We ran rev-vdW-DF2 on Si-terminated Mo3Si(110) with subsurface interstitial F (least strongly bound atom of the F adlayer (10.3 nm⁻², 7 per cell), lowest-energy site at a depth of up to 2.15 Å, other adatoms remaining on the surface) and found that its F height above the topmost atoms of the clean surface is -2.66 Å, its closest fluorine–silicon contact distance is 1.82 Å, its closest fluorine–molybdenum contact distance is 2.08 Å, its r(F···F) to the closest other F in the layer is 4.43 Å and its QTAIM charge of F is -0.92 e.